{"compound": "ZnO, doped with 10^15.4 cm⁻³ Li, grown at 1000 °C with anion share 0.94", "method": "HSE (33% exact exchange) defect energies in mass-action equations", "Fermi energy at 300 K [eV]": 0.444, "solid solubility as log10(atoms/cm³)": 20.06, "supersaturation (μ − μ_sat) [eV]": -1.18}